At the DFT (r2SCAN) level, a Zn atom (bonded to 4 O; 3.96 Å from the defect) at an O vacancy holding two H (charge 0; as two H on metals; the missing O was bonded to 2 Ga and 1 Zn; nearest metals Ga at 1.7 Å, Ga at 1.9 Å, Zn at 3.4 Å, In at 3.9 Å and Ga at 4.1 Å) in amorphous InGaZnO4 with a low mass density of 5.24 g cm⁻³ (remark: not checked against measurements; a learned potential made the glass; with the core hole its sign may differ) shows an initial-state ΔBE(Zn 1s) vs. the Zn mean in the defect-free film of -0.06 eV and a Zn 1s BE shift (initial state only, same atom, defective minus pristine) of 0.05 eV.
At the r2SCAN+rVV10 level, the etch step (*O)2SiF2 + H(g) → (*O)SiF2• + *OH (H• breaking the Si-O back bond, from the O side; once the site has reacted with 1 HF) on amorphous SiO2 surface with a coverage of 4.1 OH/nm² (reactant geometry around one Si of the site: r(Si-F) = 1.57, 1.58 Å, r(Si-O) = 1.60, 1.61 Å, the 1.61 Å bond dissociates, in-plane cell area 1.45 nm²) (remark: one patch of a glass that a learned potential made; one site of one small amorphous model; the surface is metastable, as it has a lower form) shows a ZPE correction to the activation energy from the adsorbed state of 0.05 eV, a zero-point energy correction to the TS energy with respect to the isolated reactants of 0.08 eV, a ΔZPE_ads (before reaction) of 0.02 eV and a change in zero-point energy from the separated reactants to the product of 0.24 eV.